[r²SCAN+rVV10] Mg2SnSe4 (Pnma): ΔHf = -1.02 eV per atom
[HSE] cubic double perovskite Ba₂MgWO₆: theoretical band gap Eg = 4.42 eV
[r²SCAN] ScV₂Al₂₀ (No. 227): theoretical band gap Eg = 0.00 eV
[HSEsol] Ca₇Ag₁₆BSe₁₆ (No. 8): theoretical band gap Eg = 0.00 eV
[r²SCAN] YNbN₂ (No. 62), (011) surface: WF = 2.42 eV
[DD-RSH-CAM with spin-orbit coupling] Zn₃(AsO₄)₂ (No. 14): theoretical DD-RSH-CAM minimum direct gap minus fundamental gap = 0.21 eV
[r²SCAN] NiOsSb4 (P21): ΔHf = -0.10 eV per atom
[band alignment (HSE06, as a correction to r²SCAN)] zircon-type ThGeO₄, (100) surface: conduction-band discontinuity ΔEC with respect to GaAs (HSE06 hybrid functional) = 1.44 eV, HSE06 hole injection barrier from GaAs = 3.05 eV, lower of the electron and hole barriers from GaAs (HSE06, most stable facet) = 1.44 eV
[r²SCAN] ZrGe₂ (No. 63): mean energy for a set of vacant lattice sites = 0.99 eV
[r²SCAN+rVV10, harmonic] Li₂Ta₄O₁₁ (No. 167): min. optical phonon freq. at Γ (DFT-r2SCAN, neg. if imag.) = 60 cm^-1, ω_max(Γ) (r2SCAN, no LO-TO splitting) = 904 cm^-1, DFT (r2SCAN) frequency of the lowest-lying period-doubling lattice mode (imaginary taken as negative) = 43 cm^-1, max. imag. phonon freq. (r2SCAN, listed as negative, 0 if none) = 0 cm^-1, phonon cutoff frequency from r2SCAN = 923 cm^-1, average phonon frequency (r2SCAN) = 374 cm^-1
[r²SCAN] HfOsSb (No. 216), (110) surface: surface energy γ = 1.59 J/m2
[r²SCAN] NdCu2Ga2 (I4/mmm) (remark: 4f moments left out): magnetic moment per atom = 0.00 μB per atom
[GGA-PBEsol] ZrAl₂Ge (No. 139): shear modulus μ = 70 GPa, tensile modulus = 175 GPa
[RPBE] Ni₅Cu₄ (No. 139), (301) surface (remark: on (301), O next to Ni, H to Cu and Ni): dissociative chemisorption energy of H₂O with fragments on neighbouring sites at the RPBE level = -0.24 eV
[RPBE] FeCo4Al3 (P4/mmm), (110) surface: WF = 4.64 eV
[r²SCAN+rVV10] Cu2HgGeTeSe3 (Cm), (11-1) surface: surface energy γ = 0.51 J/m2